Simulation summary

(0001)-oriented α-quartz (SiO2) with 9.7 × 10¹⁴ geminal surface hydroxyls per cm², etch step (*O)SiF3 + HCl(g) + H2O(g) → *OH + H2O(g) + SiClF3(g) (HCl breaking the last Si-O back bond, with H2O as the proton's relay; once the site has reacted with 1 HF), 1.44 nm² surface cell
functional: HSE06-D3(BJ)//r2SCAN+rVV10 with a CCSD(T) cluster correction
remark: r2SCAN+rVV10 missed its lab check on barriers
relative TS energy (separated reactants = 0): 0.58 eV
backward activation energy Ea,b (adsorbed products as reference): 1.05 eV

a-InGaZnO4 (cooling rate 270 K/ps), In atom (neighbours O at 2.09, 2.10, 2.14, 2.23, 2.26 and 2.51 Å; nearest metal Ga at 2.99 Å; 2.77 Å from the defect) at interstitial H (charge +1; as a hydroxyl; nearest metals Ga at 2.3 Å, Zn at 2.5 Å, Zn at 2.7 Å, In at 2.8 Å and In at 3.5 Å)
functional: HSE06 ΔSCF on r2SCAN geometries
remark: not checked against measurements; a learned potential made the glass; includes a lasting rearrangement of the glass; without the cell's charged background, about 0.2 eV higher per unit of positive charge
core-electron binding energy shift ΔCEBE of In 3d from the In mean in the defect-free film: 0.02 eV

Si0.5Ge0.5(100)-(2×1) surface, each dimer atom capped by one F, etch step F2(g) → F (on a further Si and a further Ge) + F (on its neighbour Ge), with the surface's Si-Ge parted (the first reaction of F2 near the Ge-Ge back bond of (*Ge)2(*SiF)GeF), 1.22 nm² surface cell
functional: r2SCAN+rVV10
remark: one random arrangement of the alloy
zero-point vibrational energy correction to the barrier from the adsorbed state: -0.02 eV
ΔZPE‡ (separated reactants → TS): 0.00 eV
zero-point correction to the adsorption energy before reaction: 0.02 eV
ΔE_ZPE for the reaction, from isolated reactants to product: 0.03 eV

a-HfO2 (6.7 OH/nm²), reaction O-H* + Hf(NMe2)4 → O-Hf(NMe2)3* + HNMe2 (Hf(NMe2)4 = tetrakis(dimethylamido)hafnium) at a full inhibitor layer of trichloro(propyl)silane (bound by Si(nPr)Cl3 + H* → SiC3H7Cl2* + HCl; 2.5 per nm²), 1.19 nm² supercell
functional: r2SCAN+rVV10
remark: not checked against measurements; a surface atom is drawn up, over an unknown barrier; one patch of a glass that a learned potential made; other bonds change too
reaction energy from the separated reactants to the adsorbed products: -0.78 eV

a single Cu adatom at an A step (with a square microfacet), with Bi in every second site of its edge, of Cu(111)
functional: r2SCAN+rVV10
remark: this method missed its lab check on barriers; the adatom is metastable, as it's lower once it enters or rearranges the surface; the added element's arrangement is assumed
terrace migration energy for hopping, upper terrace: 0.081 eV
barrier to adatom hopping along the ascending step edge, on the lower terrace side: 0.253 eV
step-descent barrier by hopping, from the upper step edge: 0.933 eV
EES (hopping), descent saddle relative to terrace saddle: 0.852 eV
activation energy for step descent via the exchange mechanism, starting at the upper edge: 0.453 eV
step-edge (Ehrlich–Schwoebel) barrier for interlayer exchange, descent saddle minus terrace saddle: 0.373 eV

h-BN, point defect C_{N}, at the measured lattice, charge 0, spin 1/2, about D3h symmetry, nucleus: B with 2 N at 1.44 Å and 1 C at 1.51 Å, 1.51 Å from the atom with the most spin, mean of 3 alike
functional: PBEsol on HSE06 geometries
isotropic hyperfine parameter a for ¹¹B: -15.0 MHz
¹¹B anisotropic hyperfine constant b (A∥ = a + 2b): -2.04 MHz
¹¹B quadrupolar coupling constant CQ: 3.88 MHz
N↑ − N↓ in the atom's Voronoi cell: 0.038 electrons

Ag_6 on clean α-Al2O3(0001), unreacted adsorbed state
functional: rev-vdW-DF2
remark: the same calculation in r2SCAN+rVV10 missed its lab check; the flat form isn't level
energy of the heaped or upright form less the flat-lying form: 0.45 eV

gaseous Cd(OH), name: hydroxocadmium
functional: binary-encounter-Bethe (BEB) theory on Hartree-Fock orbitals with an ωB97M-V threshold
remark: not checked against measurements
total electron impact ionisation cross-section at 70 eV: 6.16 Å²
total electron impact ionisation cross-section at 100 eV: 6.20 Å²
total electron impact ionisation cross-section at 200 eV: 5.31 Å²
total electron impact ionisation cross-section at 500 eV: 3.38 Å²
total electron impact ionisation cross-section at 1000 eV: 2.13 Å²

Si(100)-(2×1):H with one H on each dimer atom, etch step (*Si)2(*SiH)SiH + HF(g) + NH3(g) → (*Si)2(*SiH)SiF + H2(g) + NH3(g) (HF replacing H, with NH3 as the proton's relay), 1.18 nm² surface cell
functional: r2SCAN+rVV10
remark: the saddle covers only a later part of the step
zero-point vibrational energy correction to the barrier from the adsorbed state: -0.07 eV
ΔZPE‡ (separated reactants → TS): 0.09 eV

tetragonal (P42/nmc) ZrO2 with N on 3.12% of the anion sites and compensating vacancies on 1.56% of the O sites, clamped to the polar phase's (111) plane at 0% biaxial strain, in its own lowest orientation, Zr32O61N2 cell
functional: DFT (PBEsol)
remark: the same calculation in r2SCAN+rVV10 missed its lab check
⟨ε^S⟩, static relative permittivity: 46.3
static ε^S33 in the film frame, fourfold axis at ~55° to the film normal: 45.4
lowest principal low-frequency permittivity at constant strain, electronic plus ionic: 21.3
middle principal static relative permittivity at fixed strain: 58.2
greatest principal value of the static relative permittivity tensor at zero strain change: 59.3

reaction Ru(acac)3(g) + [Al(N(CH3)2)3]2(g) → Ru(s) + 2 Al(N(CH3)2)2(acac)(g) + Hacac(g) + 2 CH3NCH2(g) + 1/2 H2(g), Hacac: acetylacetone (enol), acac: acetylacetonate
functional: r2SCAN+rVV10//rev-vdW-DF2
remark: this method missed its lab check, putting depositions too far uphill
reaction energy (electronic): 0.54 eV
free energy of reaction, ΔGr, at 200 °C and a partial pressure of 1 bar for each gas: -2.82 eV
free energy of reaction, ΔGr, at 300 °C and a partial pressure of 1 bar for each gas: -3.43 eV
free energy of reaction, ΔGr, at 400 °C and a partial pressure of 1 bar for each gas: -4.05 eV

EtSH adsorbed on θ-TaN(0001), with a full layer of NH in the places of the next N, molecular adsorption, coverage 1.12 nm⁻²
functional: rev-vdW-DF2
remark: not checked against measurements; an idealized termination
adsorbate binding energy Eb (more negative = stronger binding): -0.36 eV

As DB (AsGaIn back-bonded) near Al2O3/In0.5Ga0.5As(001) with As termination, 1.3 Å into the In0.5Ga0.5As from interface 1, the upper As-terminated (001) face of In0.5Ga0.5As against Al2O3, total charge 0, reaction: As• + H2 → As-H + H
functional: DFT (r2SCAN)
remark: one path at one site in one model; the released atom ends up bonded, not free; the reactants have a lower arrangement; the products have a lower arrangement; only H's modes are counted; not checked against measurements
zero-point energy contribution to the forward reaction barrier for hydrogen (¹H): -0.163 eV
ΔE_ZPE‡ (forward, D): -0.116 eV
ZPVE correction to the reverse reaction barrier with H: -0.149 eV
zero-point contribution to the barrier of the back reaction with deuterium: -0.106 eV
ZPE correction to the reaction energy (H): -0.014 eV
zero-point energy correction to the reaction energy, with deuterium: -0.010 eV

4H-SiC (P63mc) with Al on 2.08% of the C sites (1.0×10²¹ cm⁻³), periodic array of neutral dopants, site beside 4 Si (hexagonal), at the undoped r2SCAN lattice, site symmetry 3m, no spin-orbit coupling
functional: TASK on r2SCAN geometries
remark: not checked against measurements; another form is close in energy, and other methods may prefer it; the valence band edge is ill-defined
calculated mean height above the valence band edge of the majority-spin impurity band in the forbidden gap: 0.90 eV
calculated lower edge of the spin-up (majority) impurity band in the bandgap relative to EV: 0.82 eV
calculated majority-spin in-gap impurity band maximum above the valence band edge: 1.01 eV
occupation of the spin-up (majority) impurity band in the bandgap: 100 %
percentage aluminum character of the dopant-induced in-gap band in the majority spin channel: 19 %
contribution of the atoms neighboring Al to the majority-spin in-gap impurity band: 29 %

Si3Ge:Al (P-4m2, [Al] = 2.5×10²⁰ cm⁻³, 0.694% of Si sites), ordered alloy, periodic array of neutral dopants, site beside 2 Si and 2 Ge, at the undoped r2SCAN lattice, a competing form, moved to the site beside 4 Si, site symmetry -42m
functional: DFT (r2SCAN)
remark: not checked against measurements
energy relative to the preferred form with site symmetry mm2: 0.18 eV
mean Al nearest-neighbour bond length: 2.418 Å
Al offset from the regular lattice position: 0.00 Å

an adlayer of EtCp on Al-terminated RuAl(100), 1.61 nm² cell
functional: rev-vdW-DF2
work function at a coverage of 5.6 per nm²: 3.86 eV
layer-averaged Bader charge of the adsorbates at a surface density of 5.6 nm⁻²: -0.77 e

Ir (Fm-3m), Cl migration by the interstitial mechanism
functional: PBEsol + harmonic transition-state theory on rescaled r2SCAN geometries and vibrations
remark: not checked against measurements; the small cell strains the interstitial, raising its energy; the small cell strains the saddle, raising its energy; most of the impurity would be trapped at vacancies, so a measured diffusivity would be lower
base-10 logarithm of the diffusivity D (m²/s) at 100 °C: -33.1
base-10 logarithm of the diffusivity D (m²/s) at 400 °C: -21.1
base-10 logarithm of the diffusivity D (m²/s) at 800 °C: -15.6
diffusion activation energy Q (from the slope of the Arrhenius plot at 400 °C): 1.98 eV
log₁₀[D₀/(m² s⁻¹)] at 400 °C: -6.3

C2H2* → CHC* + H* on the Si-terminated CoSi2(111) surface
functional: r2SCAN+rVV10//rev-vdW-DF2
remark: the same calculation in rev-vdW-DF2 missed its lab check
ETS − EIS, with the adsorbed reactant as initial state: 1.86 eV
transition-state energy referenced to the vapour-phase reactant: -0.97 eV

amorphous InGaZnO_x (In/Ga/Zn molar ratio 1/1/2), O atom (bonded to 1 In and 3 Zn at 1.91 to 2.13 Å), defect-free, melt-quenched sample 5
functional: r2SCAN with semicore states
remark: such values missed their lab check; a learned potential made the glass
NQCC C_Q for ¹⁷O: -2.26 MHz

reaction Mo(PhEt)2* + O* → Mo(cyclo[C(CHCH3)CHCHCHCHCH])(PhEt)* + OH* on Mo(321), PhEt: ethylbenzene
functional: rev-vdW-DF2
remark: the barrier may be too low, as DFT didn't follow the whole path
length of the breaking C-H bond in the transition state: 1.62 Å
hydrogen-oxygen distance in the activated complex (bond being formed): 1.08 Å
modulus of the imaginary harmonic frequency of the transition structure on a rigid slab: 378 cm⁻¹
net atomic Bader charges summed over the adsorbate in the transition state: -2.39 e
zero-point vibrational energy correction to the forward reaction barrier: -0.15 eV

pair of neutral O and Hf atoms in vacuum, ΔE = E_pair − ΣE_atom, lowest electronic state identified
functional: scalar-relativistic ωB97M-V
remark: not checked against measurements; lacks spin-orbit coupling, which matters here
potential energy of interaction with the atoms 1.4 Å apart: -3.774 eV
potential energy of interaction with the atoms 1.5 Å apart: -6.585 eV

gas-phase reaction HfCp2Me2 + NH3 → HfCpMe2(NH2) + CpH
functional: transition-state theory on ωB97M-V//PBE0-D3(BJ)
remark: not checked against measurements; the barrier from the reactants' complex may be much higher
log10 of the reaction frequency per molecule (s⁻¹) in 100 Pa of co-reactant at 200 °C: -13.3
log10 of the reaction frequency per molecule (s⁻¹) in 100 Pa of co-reactant at 300 °C: -10.5
log10 of the reaction frequency per molecule (s⁻¹) in 100 Pa of co-reactant at 400 °C: -8.5

one Pd atom on suspended single-layer h-BN with a 21.8° tilt GB made of 5-7 rings, N-N bonded, binding site reached from above, in-plane periodic sheet, 96 atoms per cell excluding the adatom
functional: r2SCAN+rVV10
remark: the cell has a second, opposite boundary
E_HOMO vs. vacuum level on the side with the atom: -4.73 eV
LUMO energy referenced to vacuum at the atom-bearing face: -2.57 eV

H-covered Si0.25Ge0.75(001)-2×1, reaction H* + H* → H2(g) (recombinative desorption) at the two atoms of one dimer (Si-H and Si-H), 2.51 nm² surface cell
functional: transition-state theory on HSE06-D3(BJ)//r2SCAN+rVV10
remark: r2SCAN+rVV10 missed its lab check on barriers; one random arrangement of the alloy
decadic logarithm of the kinetic constant for passing over the barrier, k in s⁻¹, at 300 °C: -8.9
decadic logarithm of the kinetic constant for passing over the barrier, k in s⁻¹, at 400 °C: -5.6
decadic logarithm of the kinetic constant for passing over the barrier, k in s⁻¹, at 500 °C: -3.1

Co(0001) with 7.1 Cl/nm² on the terrace, etch step *CoCl + *Cl → CoCl2(g) (the Co is an adatom, and takes Cl from the terrace), 0.84 nm² surface cell
functional: RPBE//r2SCAN+rVV10
remark: not checked against measurements; the open-shell product is less sure; the product is barely a minimum
product desorption energy: 0.60 eV

antipolar orthorhombic (Pbca) ZrO2 with La on 12.5% of the cation sites and compensating vacancies on 3.12% of the O sites, with the dopants filling adjacent cation planes in turn, normal to the polar phase's a axis, no external stress, supercell composition Zr28La4O62
functional: HSE06 on r2SCAN+rVV10 geometries
remark: not checked against measurements; a more distorted form of the stress-free polar phase is lower
offset of the highest occupied level from that of the polar Pca2_1 phase, aligned at the anions: -0.08 eV
conduction-band offset relative to the polar Pca21 phase (anion-aligned): -0.10 eV

4H-SiC(11-20), otherwise H-terminated, reaction CH3* + H* → CH4(g) (recombinative desorption) at two bonded surface atoms (Si-CH3 and C-H), 1.07 nm² surface cell
functional: r2SCAN+rVV10
remark: this method missed its lab check on barriers
energy barrier: 3.46 eV
energy barrier of the reverse surface reaction, from adsorbed products: 0.90 eV

transfer of SiI3 from adsorbed cyclo[C(CH2CH3)(SiI3)CHCHCHCH] to the Ni-terminated δ-Ni2Si(100) surface (axes b < a < c) to leave adsorbed ethylcyclopentadienyl
functional: RPBE//rev-vdW-DF2
remark: the path may rise further; only an estimate, as no saddle converged; further bonds break past the saddle
ETS − EIS, with the adsorbed reactant as initial state: 0.61 eV
transition-state energy referenced to the vapour-phase reactant: 0.24 eV

NiSi (Pnma), free-standing (010) slab, 0.83 nm thick,, thickness 5 ML, temperature 300 K, current direction [100], resolved by atomic-sphere weights
functional: DFT (r2SCAN)
fraction of the ballistic conductance carried by layer 1 from the top (Ni/Si): 24.4 %
fraction of the ballistic conductance carried by layer 2 from the top (Ni/Si): 17.0 %
fraction of the ballistic conductance carried by layer 3 from the top (Ni/Si): 17.1 %
fraction of the ballistic conductance carried by layer 4 from the top (Ni/Si): 17.0 %
fraction of the ballistic conductance carried by layer 5 from the top (Ni/Si): 24.5 %

gas-phase ion-pair formation e⁻ + GeMe3(vinyl) → GeMe3⁺ + C2H3⁻ + e⁻
functional: r2SCAN-D4//ωB97X-D3(BJ)
remark: not checked against measurements
thermochemical reaction threshold ΔE(0 K): 9.40 eV

amorphous In-Ga-O with In:Ga = 1:5, O atom (bonded to 1 In and 2 Ga at 1.83 to 2.12 Å), defect-free, melt-quenched sample 1
functional: HSE06 on r2SCAN geometries
remark: such values missed their lab check; a learned potential made the glass
NQCC C_Q for ¹⁷O: 5.72 MHz

single Bi atom on Se-deficient freestanding monolayer GaSe, one Se atom removed from the top surface, in its adsorbed configuration, reached from the upper face
functional: r2SCAN+rVV10
electrons lost by Bi according to Bader charge analysis: -0.03 e
μ_Bi (Hirshfeld): 0.43 μ_B
net magnetic moment (spin): 1 μ_B
shortest Bi–Ga distance d_min: 2.69 Å